Calculated properties

MgScCuZn in F-43m, no. 216
functional: WC
D(E) averaged from about 0.2 eV below to about 0.2 eV above EF: 0.546 states/eV per atom
Fermi velocity averaged over the Fermi surface: 5.242 10⁵ m/s

LaFeSi3 in I4mm
functional: DFT (LDA)
D(E) averaged from about 0.2 eV below to about 0.2 eV above EF: 0.457 states/eV per atom

CrFe4Pd in F-43m, no. 216
functional: DFT (PBEsol)
remark: doubtful
D(E) averaged from about 0.2 eV below to about 0.2 eV above EF: 0.757 states/eV per atom
near-EF spin polarization: -10.41 %
highest spin moment of any atom: 2.277 Bohr magnetons

Pb5C4Ge in I-4m2, no. 119
functional: TPSS
D(E) averaged from about 0.2 eV below to about 0.2 eV above EF: 0.136 states/eV per atom

Sc2N in P6_3mc, no. 186, +3.6% equibiaxial strain in (11-20)
functional: hybrid DFT (HSE06)
D(E) averaged from about 0.2 eV below to about 0.2 eV above EF: 0.564 states/eV per atom
elastic strain energy: 28.51 meV atom⁻¹
average in-plane stress (tensile positive): 7.498 GPa

AuAlS2 in I4/mcm
functional: SG4
D(E) averaged from about 0.2 eV below to about 0.2 eV above EF: 0.183 states/eV per atom

WRu3 in Pmm2, no. 25
functional: DFT (PBEsol)
D(E) averaged from about 0.2 eV below to about 0.2 eV above EF: 0.859 states/eV per atom
Fermi velocity averaged over the Fermi surface: 4.516 10⁵ m/s
Voigt–Reuss–Hill shear modulus: 182.5 GPa
E_VRH: 463.8 GPa
orientationally averaged unscreened plasma frequency: 6.583 eV
ρ × λ (directional average): 6.181 10⁻¹⁶ Ω m²

V2MoRu in P4/mmm
functional: DFT (LDA)
D(E) averaged from about 0.2 eV below to about 0.2 eV above EF: 0.542 states/eV per atom
Fermi velocity averaged over the Fermi surface: 4.351 10⁵ m/s

Zr3SiSe in Cmcm, no. 63
functional: rSCAN
D(E) averaged from about 0.2 eV below to about 0.2 eV above EF: 0.473 states/eV per atom

WSi in P4/nmm, no. 129
functional: r2SCAN+SOC
D(E) averaged from about 0.2 eV below to about 0.2 eV above EF: 0.216 states/eV per atom
Fermi velocity averaged over the Fermi surface: 4.691 10⁵ m/s

Ni4ZnSb in C2/m, no. 12
functional: DFT (r2SCAN)
D(E) averaged from about 0.2 eV below to about 0.2 eV above EF: 0.629 states/eV per atom

SnPb3C2Ge2 in Pmm2, no. 25
functional: r2SCAN+SOC
D(E) averaged from about 0.2 eV below to about 0.2 eV above EF: 0.238 states/eV per atom

TaZn2 in Immm, no. 71, cell parameters taken from TaPd2
functional: DFT (PBEsol)
D(E) averaged from about 0.2 eV below to about 0.2 eV above EF: 0.902 states/eV per atom
Fermi velocity averaged over the Fermi surface: 3.316 10⁵ m/s
orientationally averaged unscreened plasma frequency: 4.909 eV
ρ × λ (directional average): 8.375 10⁻¹⁶ Ω m²

ordered Ga0.6Al0.4P0.2Sb0.8 in R3m, no. 160
functional: revTPSS
D(E) averaged from about 0.2 eV below to about 0.2 eV above EF: 0.035 states/eV per atom

ZrVC in Cmmm, no. 65
functional: hybrid DFT (HSE06)
D(E) averaged from about 0.2 eV below to about 0.2 eV above EF: 0.454 states/eV per atom

Zr3MoIn2C2 in P3m1
functional: r2SCAN+SOC
D(E) averaged from about 0.2 eV below to about 0.2 eV above EF: 0.361 states/eV per atom

Ag2HgGeS2Te2 in Fmm2, no. 42, cell parameters taken from Ag2HgSnS2Te2
functional: DFT (PBEsol)
D(E) averaged from about 0.2 eV below to about 0.2 eV above EF: 0.106 states/eV per atom

L12 TiPd3 in Pm-3m, no. 221, [111] axis strained uniaxially by +3%
functional: DFT (r2SCAN)
remark: doubtful: the average over energy may be far from the value at the Fermi level itself, and can even change the other way
D(E) averaged from about 0.2 eV below to about 0.2 eV above EF: 0.544 states/eV per atom
Fermi velocity averaged over the Fermi surface: 2.199 10⁵ m/s

MgNi4Sb in F-43m, no. 216
functional: OFR2
D(E) averaged from about 0.2 eV below to about 0.2 eV above EF: 0.895 states/eV per atom

HfRuRhAl in F-43m, no. 216
functional: DFT (PBEsol)
D(E) averaged from about 0.2 eV below to about 0.2 eV above EF: 0.074 states/eV per atom
Voigt–Reuss–Hill shear modulus: 112.9 GPa
E_VRH: 288.7 GPa
elastic constant C11: 381.5 GPa
elastic constant C12: 134.7 GPa
elastic constant C44: 106.5 GPa

HfPt5Al in P4/mmm, no. 123
functional: rSCAN
D(E) averaged from about 0.2 eV below to about 0.2 eV above EF: 0.286 states/eV per atom

Mn2Fe2HfZrSi4 in C222
functional: SOGGA
D(E) averaged from about 0.2 eV below to about 0.2 eV above EF: 0.725 states/eV per atom
near-EF spin polarization: -31.69 %
highest spin moment of any atom: 2.288 Bohr magnetons

Cu2HgTiSe2Te2 in Fmm2, no. 42
functional: AM05
D(E) averaged from about 0.2 eV below to about 0.2 eV above EF: 0.124 states/eV per atom

ZrTiCu in P4/nmm, no. 129
functional: DFT (LDA)
D(E) averaged from about 0.2 eV below to about 0.2 eV above EF: 0.718 states/eV per atom